| Formula | Symmetry | Case | Method | Remark | Theoretical energy gap [eV] |
|---|---|---|---|---|---|
| ZnSO₄ | Pnma | -1.6% uniaxial strain along [010] | HSE06@PBE | doubtful: the cell may not be fully relaxed | 6.2 |